First-principles data

TiV$_{5}$ intermetallic, slab model of the (110) surface, about 14 Å thick ({211} on the underlying cubic axes), with Cr for the outermost V
functional: HSE06 hybrid DFT
mean density of states in a window of roughly ±0.2 eV centred on E$_{F}$: 0.969 states/eV per atom

gamma′-Ni$_{3}$Al (Pm$\bar{3}$m, #221), (311) facet, 5.3 Å film
functional: HSEsol
mean density of states in a window of roughly ±0.2 eV centred on E$_{F}$: 0.280 states/eV per atom
spin polarization near the Fermi level: 9.77 %
largest local spin magnetic moment μ$_{spin}$: 0.899 Bohr magnetons

BaSr intermetallic (I4$_{1}$/amd, #141), (110) facet, 10.1 Å film
functional: HSE06 hybrid DFT
mean density of states in a window of roughly ±0.2 eV centred on E$_{F}$: 0.883 states/eV per atom

LaPdGaAl (R3m), (11-20) surface, 6.4 Å film
functional: r²SCAN+SOC
mean density of states in a window of roughly ±0.2 eV centred on E$_{F}$: 0.822 states/eV per atom

CrAl intermetallic, slab model of the (110) surface, about 11 Å thick, with Zn for the outermost Al
functional: DFT-LDA
remark: doubtful
mean density of states in a window of roughly ±0.2 eV centred on E$_{F}$: 0.738 states/eV per atom
spin polarization near the Fermi level: 11.40 %
largest local spin magnetic moment μ$_{spin}$: 2.883 Bohr magnetons

Fe$_{2}$GeSi (P4/mmm, #123), (110) facet, 7.9 Å film
functional: DFT-LDA
mean density of states in a window of roughly ±0.2 eV centred on E$_{F}$: 0.889 states/eV per atom

Sc2BiSe (R-3m)
functional: DFT (PBEsol)
mean density of states in a window of roughly ±0.2 eV centred on E$_{F}$: 0.516 states/eV per atom
Fermi-surface average of v$_{F}$: 4.430 10⁵ m/s
shear modulus (VRH average): 42.22 GPa
modulus of elasticity (Hill average): 106.9 GPa
elastic constant C$_{11}$: 124.8 GPa
elastic constant C$_{12}$: 39.65 GPa

TiAsS$_{4}$ (P2/m, #10), 2D slab, 2 layers
functional: DFT-LDA
mean density of states in a window of roughly ±0.2 eV centred on E$_{F}$: 0.427 states/eV per atom